Computed values

HSE06 hybrid DFT predicts that C26H24CoN10O4S4 [P-1] has a computed band gap E<sub>g</sub> of 2.14 eV.

GW (G0W0 from r2SCAN) predicts that wurtsalt ZnZrN<sub>2</sub> has a computed band gap E<sub>g</sub> of 3.14 eV.

r2SCAN+rVV10 predicts that La<sub>4</sub>AuSe<sub>2</sub>S [P2/m, monoclinic] has a computed band gap E<sub>g</sub> of 0.00 eV.

HSE06 hybrid DFT gives Y2CuSe4 [P21/m] a computed band gap E<sub>g</sub> of 0.00 eV.

r2SCAN meta-GGA gives Y<sub>2</sub>ZrRhPt<sub>2</sub>Zn<sub>3</sub> [Amm2, orthorhombic] a computed band gap E<sub>g</sub> of 0.00 eV.

HSE06 hybrid DFT gives RbNa3WO5 [C2/m] a computed band gap E<sub>g</sub> of 5.34 eV.

HSE06 hybrid DFT gives C<sub>3</sub>H<sub>10</sub>NI [P2<sub>1</sub>/m, monoclinic] a computed band gap E<sub>g</sub> of 5.78 eV.

HSE06 hybrid DFT gives BaGe<sub>6</sub>N<sub>8</sub> [Imm2, orthorhombic] a computed band gap E<sub>g</sub> of 4.19 eV.

HSE06 hybrid DFT predicts that Na<sub>14</sub>Mg<sub>2</sub>S<sub>9</sub> [P-3, trigonal] has a computed band gap E<sub>g</sub> of 3.59 eV.

HSE06 hybrid DFT predicts that CsCu<sub>2</sub>Sc<sub>3</sub>Se<sub>6</sub> [C2/m, monoclinic] has a computed band gap E<sub>g</sub> of 1.48 eV.

r2SCAN meta-GGA gives TmOsB<sub>2</sub> [Pnma, orthorhombic] (remark: 4f levels left out) a computed band gap E<sub>g</sub> of 0.00 eV.

r2SCAN+U gives CaU<sub>2</sub>O<sub>6</sub> [Immm, orthorhombic] a computed band gap E<sub>g</sub> of 1.22 eV.